According to RPBE//rev-vdW-DF2, molybdenum(II) iodide (MoI2) (space group Cmce, no. 64) (remark: on a k-mesh that can miss the band edges) has a theoretical bandgap energy of 1.71 eV.

At the r2SCAN+rVV10//rev-vdW-DF2 level, rhombohedral VI3 (space group R-3) (remark: open d shells are described poorly without a U; on a k-mesh that can miss the band edges) shows a theoretical bandgap energy of 0.33 eV. In the lab, VI3 (phase not stated) shows a band gap of 0.7 eV (bulk).

According to r2SCAN+rVV10, orthorhombic Pca2₁ ZrO2 ((001) film at 0% biaxial strain) (remark: not checked against measurements) has a theoretical bandgap energy of 4.40 eV.

According to HSE06 on r2SCAN+rVV10 geometries, BaTiO3 (perovskite, 8 f.u. cell, 1 Ge in place of Ti) (stress-free, space group R3m) (remark: not checked against measurements) has a theoretical bandgap energy of 3.80 eV.